| formula | functional | remark | Al_Cu–V_Cu pair migration barrier along [1̄11] [eV] | Al_Cu–V_Cu pair migration barrier along [25̄7] [eV] |
|---|---|---|---|---|
| Al diffusion along the Σ13 (431)[-111] symmetric tilt grain boundary in fcc Cu | PBEsol | the same calculation in r2SCAN missed its lab check | 1.35 | 1.41 |